Simulation summary

Ta11Nb in Cmmm, Pb substituting for Ta (site 2 of 5), 9.09% Pb / DFT-r2SCAN / lattice parameter along the a axis 4.735 Å / unit-cell parameter b 14.06 Å / unit cell dimension c 6.668 Å / average bond length at the dopant site (8 nearest neighbors) 2.980 Å / per-atom volume change ΔV/V0 2.512 %
LaYPt2 in Amm2, (010) surface, 11.5 Å film / MS-B86bl / computed band gap 0.00 eV
Ca2Pt4Ga3Al in P-4m2, neutral Ca interstitial, 30-atom cell, from the pure elements / r²SCAN+SOC (remark: doubtful: it includes the strain energy of another functional's geometry) / E_form 3.02 eV
MnCr2TiSe6 in R3, Zn substituting for Cr (site 1 of 2), 1 in 6 / B3PW91 / computed widest band gap in the vicinity of the Fermi level 0.444 eV / computed highest occupied to lowest unoccupied eigenvalue gap 0.000 eV / M_tot per cell 1 μ_B / largest local magnetic moment (spin contribution) 4.337 μ_B
Sn3P4(11-20) in R-3m, 4.1-Å-thick slab / DFT-PBEsol (remark: doubtful) / density of states within about 0.2 eV of the Fermi energy 0.391 states/eV per atom
Ag2CdSnTe3Se in Cm / DFT-r2SCAN / formation energy from the elements -0.30 eV per atom
W3VS4Se4 in P3m1, neutral S vacancy (site 1 of 4), 36-atom cell, from the pure elements / r²SCAN+D3(BJ) / E_form 3.74 eV
HfZrInAl in P4mm / OFR2 / density of states within about 0.4 eV of the Fermi energy 0.661 states/eV per atom